{"formula": "decomposition of MoOI4* into MoI4* and O* over the Mo/Si-terminated (110) facet of MoSi2 in its tetragonal phase", "xc": "rev-vdW-DF2", "TS Mo···O distance (bond cleavage) [Å]": 3.44, "ν_imag of the transition state (magnitude, slab frozen) [cm-1]": 20, "net adsorbate charge at the transition state from Bader analysis [e]": -2.15, "change in forward activation energy on including zero-point energy [eV]": -0.02}
{"formula": "splitting of chemisorbed Mo(OH) into a molybdenum adatom and adsorbed OH on Mo(111)", "xc": "rev-vdW-DF2", "TS Mo···O distance (bond cleavage) [Å]": 3.67, "ν_imag of the transition state (magnitude, slab frozen) [cm-1]": 79, "net adsorbate charge at the transition state from Bader analysis [e]": -0.70, "change in forward activation energy on including zero-point energy [eV]": -0.04}
{"formula": "MoON* → MoN* + O* on the Mo/N-terminated β-Mo2N(001) surface", "xc": "rev-vdW-DF2", "TS Mo···O distance (bond cleavage) [Å]": 2.59, "ν_imag of the transition state (magnitude, slab frozen) [cm-1]": 146, "net adsorbate charge at the transition state from Bader analysis [e]": -1.42, "change in forward activation energy on including zero-point energy [eV]": -0.04}